First-principles data

We ran rVV10 on a 2D sheet of sodium uranium iodide Na2UI6 [R-3, rhombohedral] (1L) and found that its mean distance to the nearest neighbour is 3.087 Å, its height between the outermost atoms is 3.638 Å and its lattice constant a is 7.712 Å.
We ran r2SCAN on intermetallic MoPtNi2(100) surface [I-4m2, tetragonal] (3.6 Å thick layer) and found that its mean distance to the nearest neighbour is 2.433 Å, its distance between the film's outermost nuclei is 2.186 Å and its shortest distance between two atoms is 2.385 Å.
When intermetallic Ag5Al3(100) surface [C2/m, monoclinic] (9.2 Å thick layer) is calculated with r2SCAN, the mean distance to the nearest neighbour is 2.692 Å, the distance between the film's outermost nuclei is 8.758 Å and the shortest distance between two atoms is 2.651 Å.
We ran r2SCAN on intermetallic Rh5Cu(101) surface [P4/mmm, tetragonal] (10.4 Å thick layer) and found that its mean distance to the nearest neighbour is 2.588 Å, its distance between the film's outermost nuclei is 9.340 Å and its shortest distance between two atoms is 2.537 Å.
When the (010) surface plane of indium aluminum antimonide InAl2Sb3 [Cc, monoclinic] (6.7 Å thick layer) is calculated with HSE06, the mean distance to the nearest neighbour is 2.680 Å, the distance between the film's outermost nuclei is 4.868 Å and the shortest distance between two atoms is 2.635 Å.
We ran r2SCAN on intermetallic AuAg4In(100) surface [C2/m, monoclinic] (8.7 Å thick layer) and found that its mean distance to the nearest neighbour is 2.836 Å, its distance between the film's outermost nuclei is 7.041 Å and its shortest distance between two atoms is 2.815 Å.
When a 2D sheet of hafnium tin sulfide Hf2SnS6 [P-31m, trigonal] (1L) is calculated with HSE06+D3, the mean distance to the nearest neighbour is 2.547 Å, the height between the outermost atoms is 2.894 Å and the lattice constant a is 6.299 Å.
When the (010) surface of TaPt5 [C2/m] (7.8 Å film) is calculated with r2SCAN, the mean distance to the nearest neighbour is 2.660 Å, the distance between the film's outermost nuclei is 5.780 Å and the shortest distance between two atoms is 2.603 Å.
When intermetallic Ti2W(110) surface [I4/mmm, tetragonal] (11.3 Å thick layer) is calculated with r2SCAN, the mean distance to the nearest neighbour is 2.625 Å, the distance between the film's outermost nuclei is 8.928 Å and the shortest distance between two atoms is 2.570 Å.
We ran r2SCAN on the (001) surface of BaPd8P2 [C2/m] (22.5 Å film) and found that its mean distance to the nearest neighbour is 2.407 Å, its distance between the film's outermost nuclei is 20.75 Å and its shortest distance between two atoms is 2.226 Å.
When a slab model of the (001) surface of intermetallic Ag8Cu (thickness ≈ 11 Å, indexed as {311} in the underlying cubic cell, Hg substituted for the outermost Ag) is calculated with PBEsol, the mean distance to the nearest neighbour is 2.779 Å, the height between the outermost atoms is 9.782 Å and the distance from a replaced site to the nearest atom of the rest of the film is 2.884 Å.
When intermetallic Ti2Co3Ga(10-10) surface [P-3m1, trigonal] (3.5 Å thick layer) is calculated with r2SCAN (remark: doubtful), the mean distance to the nearest neighbour is 2.350 Å, the distance between the film's outermost nuclei is 2.412 Å and the shortest distance between two atoms is 2.161 Å.
When ordered Cs0.5Na2.5Bi(11-20) surface [P3m1, trigonal] (13.6 Å thick layer) is calculated with PBEsol, the mean distance to the nearest neighbour is 3.215 Å, the distance between the film's outermost nuclei is 12.22 Å and the shortest distance between two atoms is 3.038 Å.
We ran HSE06 on the (100) surface plane of zinc selenide ZnSe [Pmmn, orthorhombic] (4.0 Å thick layer) and found that its mean distance to the nearest neighbour is 2.399 Å, its distance between the film's outermost nuclei is 2.415 Å and its shortest distance between two atoms is 2.389 Å.
We ran r2SCAN on intermetallic BaPtAl2(001) surface [Cmcm, orthorhombic] (7.3 Å thick layer) and found that its mean distance to the nearest neighbour is 2.687 Å, its distance between the film's outermost nuclei is 5.932 Å and its shortest distance between two atoms is 2.473 Å.
When a sheet of Pt2S3Se [C2/m] (1 layer) is calculated with HSE06+D3, the mean distance to the nearest neighbour is 2.389 Å, the height between the outermost atoms is 2.904 Å, the lattice constant a is 3.549 Å and the lattice constant b is 12.29 Å.